Computed values

Crystal, Method, Remark, Result
a single Mo adatom on one layer of pseudomorphic Nb on Mo(110), r2SCAN+rVV10, the added element's arrangement is assumed, distance to the nearest Nb atom (at the easiest hop's saddle) 2.43 Å; height above the clean surface's outermost atom (at the easiest hop's saddle) 1.91 Å; Bader charge (at the easiest hop's saddle) -0.41 e; magnitude of its Hirshfeld spin moment (at the easiest hop's saddle) 1.04 μB
Cu adatom on pseudomorphic 2 ML Nb/Ta(110), r2SCAN+rVV10, the added element's arrangement is assumed, distance to the nearest Nb atom (at its lowest site) 2.57 Å; height above the clean surface's outermost atom (at its lowest site) 1.91 Å; Bader charge (at its lowest site) -0.47 e; magnitude of its Hirshfeld spin moment (at its lowest site) 0.00 μB
single Nb adatom on a pseudomorphic Nb overlayer one atomic layer thick on W(110), r2SCAN+rVV10, the added element's arrangement is assumed, distance to the nearest Nb atom (at the easiest hop's saddle) 2.56 Å; height above the clean surface's outermost atom (at the easiest hop's saddle) 2.06 Å; Bader charge (at the easiest hop's saddle) -0.07 e; magnitude of its Hirshfeld spin moment (at the easiest hop's saddle) 1.84 μB
a single Ru adatom on Nb(110), r2SCAN+rVV10, -, distance to the nearest Nb atom (at its lowest site) 2.38 Å; height above the clean surface's outermost atom (at its lowest site) 1.69 Å; Bader charge (at its lowest site) -0.93 e; magnitude of its Hirshfeld spin moment (at its lowest site) 0.00 μB